{"formula": "Sc1 Si1", "sg": "Cmcm", "case": "exactly stoichiometric", "xc": "RPBE + transition-state theory with r²SCAN vibrations", "remark": "the same calculation in r2SCAN missed its lab check on diffusion in compounds; a lower path may exist", "local Arrhenius slope at 300 °C, as an activation energy, of the net-transport (not tracer) diffusivity of Sc in the b direction [eV]": 4.58, "log10 D_Sc (cm²/s) at 100 °C, ∥ b, net transport, not tracer": -61.2, "log10 D_Sc (cm²/s) at 300 °C, ∥ b, net transport, not tracer": -39.6, "log10 D_Sc (cm²/s) at 400 °C, ∥ b, net transport, not tracer": -33.6}